Computed values

Crystal, Symmetry, Theory, Lowest optical phonon at the zone centre (negative if imaginary) [cm⁻¹]
rhombohedral indium scandium nitride (InScN2), "R3m, No. 160", PET-OMat-S (machine-learned potential), 105.9